{"compound": "the gas-phase dissociation GeH2FCl⁻ → GeH2Cl + F⁻", "method": "ωB97M-V//ωB97X-D3(BJ)", "remark": "not checked against measurements", "dissociation energy at 0 K [eV]": 2.65}
{"compound": "gas-phase elimination of atomic chlorine from HfHCl2⁺ yielding HfHCl⁺", "method": "ωB97M-V//ωB97X-D3(BJ)", "remark": "not checked against measurements", "dissociation energy at 0 K [eV]": 5.00}
{"compound": "gas-phase dissociation MoO2Cl(NEt2)⁻ → MoO2(NEt2) + Cl⁻", "method": "ωB97M-V//ωB97X-D3(BJ)", "remark": "not checked against measurements", "dissociation energy at 0 K [eV]": 2.48}
{"compound": "NbFCl⁻(g) → NbF⁻(g) + Cl(g)", "method": "ωB97M-V//ωB97X-D3(BJ)", "remark": "not checked against measurements; a ground state's spin is unsure", "dissociation energy at 0 K [eV]": 5.43}
{"compound": "gas-phase dissociation GaCl2(NMe3)⁻ → GaCl(NMe3) + Cl⁻", "method": "ωB97M-V//ωB97X-D3(BJ)", "remark": "not checked against measurements", "dissociation energy at 0 K [eV]": 1.34}
{"compound": "gas-phase dissociation Rh(NH2)(chd)⁺ → Rh(NH2) + chd⁺", "system": "chd: 1,3-cyclohexadiene", "method": "ωB97M-V//ωB97X-D3(BJ)", "remark": "not checked against measurements", "dissociation energy at 0 K [eV]": 3.55}
{"compound": "cleavage of free HOI⁺ into IO and H with the charge retained on the H fragment", "method": "ωB97M-V//ωB97X-D3(BJ)", "remark": "not checked against measurements", "dissociation energy at 0 K [eV]": 7.95}
{"compound": "gas-phase elimination of atomic iodine from GaHI2⁺ yielding GaHI⁺", "method": "ωB97M-V//ωB97X-D3(BJ)", "remark": "not checked against measurements", "dissociation energy at 0 K [eV]": 0.85}
{"compound": "the gas-phase dissociation GaMe2(OEt)⁺ → GaMe2 + OEt⁺ (rearranged)", "method": "ωB97M-V//ωB97X-D3(BJ)", "remark": "not checked against measurements", "dissociation energy at 0 K [eV]": 1.63}
{"compound": "the gas-phase dissociation CF3COMe⁻ → CF3CO + CH3⁻", "system": "parent molecule: 1,1,1-trifluoroacetone", "method": "ωB97M-V//ωB97X-D3(BJ)", "remark": "not checked against measurements", "dissociation energy at 0 K [eV]": 3.94}
{"compound": "gas-phase reaction Co(PF3)3⁻ → Co(PF3)2 + PF3⁻", "method": "ωB97M-V//ωB97X-D3(BJ)", "remark": "not checked against measurements; the double hybrid and the other functionals disagree", "dissociation energy at 0 K [eV]": 3.97}
{"compound": "gas-phase dissociation ZrCl4(thf)⁺ → ZrCl3(thf)⁺ + Cl", "system": "thf: tetrahydrofuran", "method": "ωB97M-V//ωB97X-D3(BJ)", "remark": "not checked against measurements", "dissociation energy at 0 K [eV]": 0.87}
{"compound": "gas-phase dissociation MoCpMe2⁺ → MoCpMe⁺ + CH3", "method": "ωB97M-V//ωB97X-D3(BJ)", "remark": "not checked against measurements; a ground state's spin is unsure", "dissociation energy at 0 K [eV]": 2.30}
{"compound": "cleavage of free AsO2I⁺ into AsO2 and I with the charge retained on the I fragment", "method": "ωB97M-V//ωB97X-D3(BJ)", "remark": "not checked against measurements", "dissociation energy at 0 K [eV]": 0.90}
{"compound": "InOBr⁻(g) → InO⁻(g) + Br(g)", "method": "ωB97M-V//ωB97X-D3(BJ)", "remark": "not checked against measurements", "dissociation energy at 0 K [eV]": 2.58}
{"compound": "cleavage of free Ni(CO)3(PF3)⁺ into Ni(CO)2(PF3) and CO with the charge remaining on Ni(CO)2(PF3)", "method": "ωB97M-V//ωB97X-D3(BJ)", "remark": "not checked against measurements; far from the other functionals; the double hybrid and the other functionals disagree", "dissociation energy at 0 K [eV]": 0.83}